First-principles data

## Cd₂InGaO₅ (No. 194)
GGA-PBE results
mass density: 6.382 g/cm³
nearest-neighbor distance averaged over all atoms: 2.107 Å
lattice parameter a: 3.482 Å
lattice parameter c: 24.25 Å
mean distance between the cadmium site and the 4 closest atoms: 2.191 Å

## WMoN2 (Pnnm)
GGA-PBE results
remark: doubtful: the cells may differ in a second way, such as a distortion that only some of them made, so their differences needn't come from the stated change
mass density: 12.62 g/cm³
nearest-neighbor distance averaged over all atoms: 2.182 Å